First-principles data

Compound; Symmetry; System; Functional; Result
GaAl3P2Bi2; R3m; +1.5% biaxial strain in the (0001) plane; LDA; "energy relative to the unstrained cell 4.615 meV/atom; mean in-plane stress, positive in tension 1.911 GPa"
InGaTe; P3m1; uniaxially strained by -2% along [0001]; PET-OMAD-S (machine-learned potential); "energy relative to the unstrained cell 0.467 meV/atom; uniaxial stress, positive in tension -0.331 GPa"
Sn₂GeSi₉; P3m1; uniaxially strained by -1.2% along [0001]; SevenNet-l3i5 (machine-learned potential); "energy relative to the unstrained cell 1.053 meV/atom; uniaxial stress, positive in tension -1.222 GPa"
zincblende HgTe; -; +2% strain along [111], no Poisson relaxation; SG4; "energy relative to the unstrained cell 2.857 meV/atom; uniaxial stress, positive in tension 1.335 GPa"
AlIn₃P₂AsSb; P1; uniaxially strained by -1% along [010]; MACE-MPA-0+D3(BJ) (machine-learned potential); "energy relative to the unstrained cell 0.360 meV/atom; uniaxial stress, positive in tension -0.427 GPa"
Cs₂PbBrI₃; Immm; (001) in-plane biaxial strain of +0.8%; r2SCAN; "energy relative to the unstrained cell 0.671 meV/atom; mean in-plane stress, positive in tension 0.255 GPa"
Cs₂RbAsF₆; Fm3̄m; uniaxially strained by -0.8% along [110]; PBEsol; "energy relative to the unstrained cell 0.079 meV/atom; uniaxial stress, positive in tension -0.151 GPa"
Rb2AsOF5; I4mm; +1% biaxial strain in the (110) plane, other dimensions held; SevenNet-l3i5 (machine-learned potential); "energy relative to the unstrained cell 0.368 meV/atom; mean in-plane stress, positive in tension 0.303 GPa"
Be₅STe₄; R3m; (101̄0) in-plane biaxial strain of +2%; SevenNet-l3i5 (machine-learned potential); "energy relative to the unstrained cell 4.948 meV/atom; mean in-plane stress, positive in tension 1.826 GPa"
YSc2AlN4; Cmmm; +1.2% biaxial strain in the (010) plane; r2SCAN; "energy relative to the unstrained cell 3.248 meV/atom; mean in-plane stress, positive in tension 3.862 GPa"
TeO3; R-3c; +1.6% biaxial strain in the (10-10) plane; PBEsol; "energy relative to the unstrained cell 4.896 meV/atom; mean in-plane stress, positive in tension 4.130 GPa"
SnGeSi4; I-4m2; -2.25% biaxial strain in the (001) plane, other dimensions held; LDA; "energy relative to the unstrained cell 14.16 meV/atom; mean in-plane stress, positive in tension -4.701 GPa"
PtS; P42/m; -3% uniaxial strain along [110]; GFN1-xTB (tight binding); "energy relative to the unstrained cell 2.659 meV/atom; uniaxial stress, positive in tension -1.585 GPa"
Cs₂AuCl; Cmcm; (001) in-plane biaxial strain of -1.2%; r2SCAN; "energy relative to the unstrained cell 0.823 meV/atom; mean in-plane stress, positive in tension -0.265 GPa"
B2NP; Pmc21; +2.4% biaxial strain in the (001) plane; GFN1-xTB (tight binding); "energy relative to the unstrained cell 18.01 meV/atom; mean in-plane stress, positive in tension 12.99 GPa"
Ag₂CO₃; P2₁/m; shear strain of +2.25% between the [001] and [010] directions; vdW-DF; "energy relative to the unstrained cell 0.488 meV/atom; shear stress 0.495 GPa"